* Mg2RuH6 [Fm-3m], at 12 GPa: DFT-HSE06 average volume per atom 7 Å³/atom
* Hf5Ti3Ta6 [Pm]: PET-OMat-S (machine-learned potential) average volume per atom 19 Å³/atom
* rhombohedral Hg7S2Te5 [R3m]: Stillinger-Weber (force field) average volume per atom 31 Å³/atom
* rhombohedral Y4N3 [R-3m], at p = 16 GPa: DFT-r2SCAN average volume per atom 16 Å³/atom
* rhombohedral Cd2Sc3AlO8 [R-3m]: DFT-r2SCAN average volume per atom 12 Å³/atom
* orthorhombic InCuPbS3 [Ama2]: DFT-PBEsol average volume per atom 20 Å³/atom
* 1T-NbS2 [P-3m1]: r2SCAN+D3(BJ) average volume per atom 19 Å³/atom
* cubic V3Co [Pm-3n]: DFT-HSE06 average volume per atom 12 Å³/atom